Simulation summary

formula, space group, method, result
LiRu2Rh2, "R3m, No. 160", DFT-r2SCAN, formation energy from the elements -0.04 eV/atom
LaIn3, "Pm-3m, No. 221", DFT-r2SCAN, "ρ_ph(300 K) along the best-conducting direction (r2SCAN) 17.37 μΩ cm; ratio of the largest to the smallest principal resistivity calculated with r2SCAN 1; r2SCAN electron-phonon resistivity at 77 K in the Ziman approximation 3.70 μΩ cm; phonon-limited (1/ρ)(dρ/dT) at T = 300 K from r2SCAN 0.34 % per K; electron transport lifetime τ_tr at 300 K (Drude model, r2SCAN) 8.0 fs; ħω_p (r²SCAN) 5.95 eV"